1. Ca3RuO5 [P21/c]: r²SCAN net magnetic moment μ 0.0 μB per atom
2. GaSiO2(BO3) [P21/c]: r²SCAN net magnetic moment μ 0.0 μB per atom
3. Ti6MnGe [P21/m]: r²SCAN (remark: the magnetic order is undecided) net magnetic moment μ 0.2 μB per atom
4. Cu4ZnO3 [Pmmm]: r²SCAN net magnetic moment μ 0.0 μB per atom
5. KTi(CN2)2 [R-3m]: r²SCAN (remark: the magnetic order is undecided) net magnetic moment μ 0.1 μB per atom
6. LiAlCr4O6 [C222]: r²SCAN+U net magnetic moment μ 0.0 μB per atom
7. tellurite (TeO2): HSE06+D3 net magnetic moment μ 0.0 μB per atom
8. eta-TiNi3 [P63/mmc]: r²SCAN net magnetic moment μ 0.0 μB per atom